Crystal & Space group & Method & Result \\
\hline
PbCdMg2O4 & P4mm & hybrid DFT (HSE06) & theoretical smallest direct gap 2.138 eV \\
Ti2BiNaO6 & P4mm & DFT (PBE) & elastic constant C33 47.50 GPa; elastic constant C44 6.41 GPa; Poisson's ratio (Hill average) 0.345 \\